As measured, bulk AsCaPt (I41md) has a band gap of 0 eV (a metal, no gap). According to MVS, the (11-20) face of AsCaPt [P-6m2, no. 187] (film thickness 4.2 Å) has a calculated bandgap of 0.0 eV. At the r2SCAN level, Zr3Ti5Cd4Au4 [Pm] shows a D(E) averaged from about 0.4 eV below to about 0.4 eV above EF of 0.667 states/eV per atom and an alloy formation enthalpy from the P21/m parent compounds Ti₂CdAu and Zr₂CdAu of 16.93 meV per atom. At the N12 level, a neutral carbon vacancy (V_{C}) (next to 3 Ta and 3 Ti) in C₆Ta₃Ti₂W [P-1, no. 2] (24-atom cell, chemical potentials of the pure elements) (remark: doubtful: it includes the strain energy of another functional's geometry) shows a formation energy of 0.6 eV. According to HSE06, a neutral N interstitial in Sr3Ta4O12 [Im-3] (38-atom cell, from the pure elements) (remark: doubtful: it includes the strain energy of another functional's geometry) has a formation energy of 1.3 eV. According to vdW-DF-C09, the (0 1 0) face of CaIn₂Ir [Cmcm, no. 63] (film thickness 10.4 Å) (remark: doubtful: it includes the strain energy of another functional's geometry) has an E_surf of 1.0 J m-2. According to mBEEF, a zinc atom occupying a germanium lattice site (Zn_{Ge}) (site 1 of 2) in GeTi₂ [P31m, no. 157] (1 out of 9) (remark: doubtful: it includes the strain energy of another functional's geometry) has an energy of substitution of 2.0 eV. According to mBEEF, an antimony atom occupying a tellurium lattice site (Sb_{Te}) (3-fold site) in In₂Te₃ [Cm, no. 8] (1 out of 21) (remark: doubtful: it includes the strain energy of another functional's geometry) has an energy of substitution of 1.1 eV. At the r2SCAN level, Cu₂Sb₃ [R-3c, no. 167] shows a calculated bandgap of 0.0 eV.